Calculated properties

With TM, we obtain for a slab model of the (010) surface of Pt₂B (about 8 Å thick) a work function of 5.02 eV.
With r2SCAN+rVV10, we obtain for the (010) facet of monoclinic NiZr₂Ge₂ (C2/m) (7.9 Å film) a work function of 4.25 eV.
With HSE06, we obtain for the (112̄0) facet of hexagonal ZnAu₃ (P6̄m2) (8.7 Å film) a work function of 4.65 eV.
Calculations on the (010) surface of Zr3N2 (Immm) (9.0 Å film) with HISS yield a work function of 3.07 eV.